Calculated properties

The band of the S-H stretch of weakly hydrogen-bonded SH2 bonded to Zn (the higher in wavenumber of 2 such; one mode per cell) at the reacting site after the step S-H* + MoO2Cl2 → S-MoO2Cl* + HCl on zinc-blende ZnS(110), with one H2S for each top Zn, a third of them split into SH and H (1.2 nm² cell) was studied in r2SCAN+rVV10 (remark: the product may have lower forms), where its harmonic wavenumber equals 2486 cm-1 and its harmonic wavenumber with D in place of H equals 1786 cm-1. Within r2SCAN+rVV10, zinc- and tungsten-codoped wurtzite GaN, with 6.25% and 2.08% of cation sites occupied, respectively (no applied stress, one quasirandom Ga44Zn3WN48 supercell, single-domain homogeneous reversal by way of the h-BN-type structure) (remark: not checked against measurements) is found to have a switching barrier of 429.9 meV per formula unit, an energy of the reversed state relative to the start, with the dopants left in place of -3.4 meV per formula unit and a spontaneous polarization (half the charge switched along c) of 133.1 μC/cm². Ir(100) slab with an AlF adsorbate layer (simulation cell of 1.19 nm² in the surface plane) was studied in RPBE//rev-vdW-DF2 (remark: not checked against measurements), where its mean adsorption energy per adsorbate (negative if bound) (13.4 per nm²) equals -3.17 eV. Within DFT (r2SCAN), an O atom (bonded to 2 Ga and 1 Zn; 3.69 Å from the defect) at an O vacancy holding one H (charge -1; as H on metal; the missing O was bonded to 1 In, 1 Ga and 1 Zn; nearest metals Zn at 2.2 Å, Ga at 2.2 Å, In at 2.5 Å, Ga at 2.8 Å and Zn at 3.1 Å) in amorphous In-Ga-Zn oxide (In:Ga:Zn = 1:4:1) (remark: such values missed their lab check; a learned potential made the glass; it may ionize in a larger cell; metals trap two of the electrons, and in HSE06 such forms are almost never as stable as charge +1) is found to have a quadrupole coupling C_Q of ¹⁷O of 6.18 MHz and a field-gradient asymmetry η of 0.31. Sc on Si's site in TiSi [Pnma] (rich limits set by the pure elements or spontaneous vacancies, ignoring other compounds) was studied in PBEsol on r2SCAN geometries (remark: not checked against measurements), where its solution energy (Ti-rich, Sc from bulk Sc) equals 1.81 eV and its solution energy (Si-rich, Sc from bulk Sc) equals 3.52 eV. Within r2SCAN+rVV10, tetragonal (P42/nmc) ZrO2 with Eu on 12.5% of the cation sites and compensating vacancies on 3.12% of the O sites (stress-free, one quasi-random Zr28Eu4O62 cell) (remark: this method missed its lab check; the cell is held, and may deform if free) is found to have a mean static permittivity (at fixed strain) of 37.6, a lowest principal static permittivity (at fixed strain) of 29.1, a middle principal static permittivity (at fixed strain) of 35.0 and a highest principal static permittivity (at fixed strain) of 48.6. the aqueous cleavage of the Ga-O bond of Ga(OH)2(H2O)-OSn(OH)3 (a cluster model of an oxide of In, Ga, Zn or Sn, such as IGZO or ITO) by OH⁻ (microsolvated by 3 additional H2O, c(etchant) = 1 mol/L, bond hydrolysis) was studied in PBE0-D3(BJ)/SMD//B3LYP-D4 (remark: this method missed its lab check; includes the metal's uptake of water; the metal may hold too few waters; forms with a further bridge, which can be much lower, were left out), where its Gibbs energy of the product complex relative to the separated reactants (25 °C) equals -90.0 kJ/mol. Within HSE06 + transition-state theory with r2SCAN prefactors, H_O in a-InYO (In:Y = 5:1) (per-site values, averaged) (remark: a learned potential made the glass; not checked against measurements; in r2SCAN it would probably ionise first at some sites) is found to have a log10 of the lowest-barrier hop's rate per second (charge +1, from H on metal to a hydroxyl, at 100 °C) of -1.5, a log10 of the lowest-barrier hop's rate per second (charge +1, from H on metal to a hydroxyl, at 250 °C) of 2.7 and a log10 of the lowest-barrier hop's rate per second (charge +1, from H on metal to a hydroxyl, at 400 °C) of 5.1. MoOI3* dissociation to MoOI2* and I* on Mo/Si-terminated t-MoSi2(110) was studied in harmonic transition-state theory on rev-vdW-DF2 (remark: this method missed its lab check on barriers), where its log10 of the forward rate constant in s⁻¹ (200 °C) equals 9.2, its log10 of the forward rate constant in s⁻¹ (300 °C) equals 9.8, its log10 of the forward rate constant in s⁻¹ (400 °C) equals 10.2 and its log10 of the backward rate constant in s⁻¹ (300 °C, per site at unit coverages) equals 11.3. The band of the bend of OH bonded to two Hf (the 3rd highest in wavenumber of 4 such; 2 modes per cell) at the reacting site before the step O-H* + (O)2HfCl2* → (O)3HfCl* + HCl (earlier: HfCl4 binds at O-H and loses Cl as HCl, then the grafted group loses Cl as HCl to another O-H; one surface proton had also moved) on hydroxylated monoclinic HfO2(001), with 7.6 bridging OH per nm² (1.1 nm² cell) was studied in rev-vdW-DF2 (remark: such values missed their lab check in r2SCAN+rVV10), where its harmonic wavenumber (intensity-weighted mean) equals 708 cm-1. One N2 molecule in amorphous phase of GeO2 (at one cell's bottleneck, in a ring of 7 Ge and 7 O atoms, centred 2.2 Å from the nearest atom of the undisturbed glass, closest contact N to O 2.55 Å) was studied in r2SCAN+rVV10 (remark: not checked against measurements; a learned potential made the glass), where its barrier to permeation (highest point of the easiest path through the glass, relative to the free gas) equals 0.63 eV, its barrier to diffusion (highest point of the easiest path through the glass, relative to the lowest site) equals 0.89 eV and its zero-point correction to the barrier to permeation equals 0.05 eV. Interstitial B (B_i) in AlGa7As8 [F-43m] (alloy with ordered site occupancies) was studied in G₀W₀@r2SCAN + r2SCAN relaxation energies (remark: a lower state may be missing; spin-orbit coupling matters here, and is left out; not converged with the cell's size; not checked against measurements), where its transition level above valence band (+1/-1) equals 1.25 eV. Within DFT (r2SCAN), interstitial O in Al8SbAs7 [F-43m] (an ordered alloy) (remark: the spin is unsure; a lower state may be missing) is found to have a unpaired electrons (charge +1) of 1, a unpaired electrons (charge -1) of 1, a unpaired electrons (charge -2) of 0.0, a local moment on the O atom (charge +1, in its PAW sphere) of 0.01 μB and a local moment on the O atom (charge -1, in its PAW sphere) of 0.00 μB. Nb at the Zn position (Nb_Zn) in Zn4SeS3 [P-43m] (alloy with ordered site occupancies) was studied in hybrid DFT (HSE06), where its distance from the Nb atom to its nearest neighbour, S (charge 0) equals 2.41 Å and its displacement of the Nb atom from the lattice site (charge 0) equals 0.35 Å. the transition state for the gas-phase ligand-exchange reaction RuCl4 + AlI3 → RuCl3I + AlClI2 (singlet pathway, elementary step 2 of 2) was studied in ωB97X-D3(BJ), where its Al-Cl distance (bond that the reaction forms) equals 2.10 Å and its Al-Cl Mayer bond order (bond that the reaction forms) equals 1.14. Within r2SCAN+rVV10, (0001)-oriented wurtzite-type Al0.86B0.14N between N-terminated MoN(0001) electrodes at zero bias (MoN of NiAs structure type constrained to the film's in-plane cell, ordered alloy 8 cationic layers thick with minority cations along zigzag chains, one domain, sharp interfaces) (remark: the same calculation in HSE06 missed its lab check; the electrode is strained by up to 6.4%; an electrode reconstructed; sensitive to spin) is found to have an electron barrier (interface that the polarization points away from) of 4.42 eV, an electron barrier (interface that the polarization points toward) of 2.91 eV, a hole barrier (interface that the polarization points away from) of 0.55 eV and a hole barrier (interface that the polarization points toward) of 2.07 eV.